First-principles data

Compound	Space group	System	Functional	Remark	Result
Ir5Ni	P4/mmm	-	PET-OMat-S (machine-learned potential)	without LO-TO splitting	highest zone-center phonon 243 cm⁻¹
MgZn3S2Te2	R3m	-	r²SCAN	-	formation energy -0.79 eV per atom
V3Ni2	I4/mmm	-	BLYP	-	theoretical band gap 0.00 eV
HgBe2SSe2	P3m1	-	PET-MAD-S 1.6 (machine-learned potential)	-	lowest optical phonon at the zone centre (negative if imaginary) 36.23 cm⁻¹
CdY2SiO6	R-3	-	SevenNet-l3i5 (machine-learned potential)	-	bulk modulus 129 GPa
Sr2HfS4	I4/mmm	on the lattice of Ba2HfS4	PBEsol	-	median energy of the optical transitions 4.340 eV
Cs2KRbPt2C4	Cm	-2% biaxial strain in the (010) plane	PBEsol	-	volume 25.9 Å³ per atom
VPdNi2Ge2	P4mm	-	PBEsol	-	lowest optical phonon at the zone centre (negative if imaginary) 97.83 cm⁻¹